Computed values

Experimentally, GaP (F-43m) has a band gap of 2.25 eV (p-type). Calculations on zinc-blende GaP (F-43m) (at 3 GPa) with PBE0@PBE yield a theoretical band gap of 2.8 eV.
Calculations on YCoS3 (Pm-3m) with GGA-PBEsol yield a theoretical band gap of 0.0 eV.